Calculated properties

Formula	Symmetry	Case	Method	Energy of a vacancy of the most electronegative element with the RPA's correction [eV]
HfSnO4	P2/c	neutral O vacancy	r2SCAN with the RPA's correction	5.12
wurtzite-derived zinc antimony nitride	-	neutral N vacancy defect	r2SCAN with the RPA's correction	0.16